First-principles data

crystal  symmetry  system  method  remark  E$_f$ [eV]
AsIn$_6$N$_5$  #157  neutral arsenic on the indium site (As$_{\mathrm{In}}$) (site 3 of 3), 36-atom simulation cell, with respect to the elemental phases  r2SCAN+D4  doubtful: it includes the strain energy of another functional's geometry  2.18
FeGe$_3$Mn$_4$  #162  neutral iron on the germanium site (Fe$_{\mathrm{Ge}}$), 32-atom simulation cell, with respect to the elemental phases  LDA  doubtful: it includes the strain energy of another functional's geometry  1.30
GeLa$_2$Ni$_2$Si  #187  neutral nickel vacancy defect (Vac$_{\mathrm{Ni}}$) (next to 3 Ge), 24-atom simulation cell, with respect to the elemental phases  PET-OMat-S (machine-learned potential)  -  0.94
CaIrO$_8$Ti$_2$  #65  neutral iridium on the titanium site (Ir$_{\mathrm{Ti}}$), 24-atom simulation cell, with respect to the elemental phases  SevenNet-0 (machine-learned potential)  -  6.37
ScPd14Ag  P4/mmm  neutral Sc-on-Pd antisite (site 3 of 5), 32-atom cell, from the pure elements  PET-OMAD-S (machine-learned potential)  -  -3.32
BaCu$_3$S$_3$  #223  neutral sulfur vacancy defect (Vac$_{\mathrm{S}}$), 28-atom simulation cell, with respect to the elemental phases  PBEsol  doubtful: two programs disagree under PBEsol  2.26
AgAlAu$_2$  #123  neutral silver on the gold site (Ag$_{\mathrm{Au}}$), 32-atom simulation cell, with respect to the elemental phases  PET-OMat-S (machine-learned potential)  -  0.29
C$_8$Ta$_5$VW$_2$  #8  neutral tungsten vacancy defect (Va$_{\mathrm{W}}$) (site 1 of 2), 48-atom simulation cell, with respect to the elemental phases  r2SCAN+D3(BJ)-ATM  doubtful: it includes the strain energy of another functional's geometry  1.93
CaPtSn  #157  neutral platinum vacancy defect (Vac$_{\mathrm{Pt}}$) (next to 6 Ca and 3 Sn), 27-atom simulation cell, with respect to the elemental phases  LDA  doubtful: it includes the strain energy of another functional's geometry  1.74
Fe$_3$PdTi$_4$  #123  neutral palladium vacancy defect (Vac$_{\mathrm{Pd}}$), 32-atom simulation cell, with respect to the elemental phases  MACE-MPA-0 (machine-learned potential)  -  1.58
Ag$_2$BaSb$_2$Sr  #164  neutral antimony vacancy defect (Vac$_{\mathrm{Sb}}$), 24-atom simulation cell, with respect to the elemental phases  PBEsol  -  3.07
MoSe$_2$TaTe$_2$  #156  neutral molybdenum vacancy defect (Vac$_{\mathrm{Mo}}$) (next to 6 Te), 36-atom simulation cell, with respect to the elemental phases  rVV10  -  2.88
In$_2$N$_4$ScY  #65  neutral oxygen interstitial (O$_{\mathrm{i}}$), 32-atom simulation cell, with respect to the elemental phases  r2SCAN+D3(BJ)-ATM  -  0.22
As$_6$Ga$_8$PSb  #6  neutral gallium vacancy defect (Vac$_{\mathrm{Ga}}$) (site 3 of 8), 32-atom simulation cell, with respect to the elemental phases  r2SCAN  doubtful  3.42
YScN2  Pmmm  neutral Y vacancy (site 1 of 2), 24-atom cell, from the pure elements  PBEsol  doubtful  9.06
Ga$_5$P$_4$Sb  #82  neutral oxygen interstitial (O$_{\mathrm{i}}$), 30-atom simulation cell, with respect to the elemental phases  PBEsol+D3(BJ)  doubtful: it includes the strain energy of another functional's geometry  -1.49